monoclinic yttrium oxyfluoride (P2$_{1}$/c, no. 14), N$_{O}$ center
functional: r2SCAN with HSE06 band edges
charge-state transition level (+2/+3) referenced to the VBM: 0.94 eV
charge-state transition level (+2/+3) under the CBM: 5.72 eV
charge-state transition level (0/+2) referenced to the VBM: 1.81 eV
charge-state transition level (0/+2) under the CBM: 4.85 eV
acceptor ionization energy (-1/0): 2.52 eV
charge-state transition level (-1/0) under the CBM: 4.14 eV